orthorhombic Co5Ni3B7 (Imm2) | DFT-r2SCAN | total magnetic moment per atom 0.00 μB per atom
orthorhombic cadmium metaborate (Ama2) | DFT-r2SCAN | calculated E_g (direct) 4.22 eV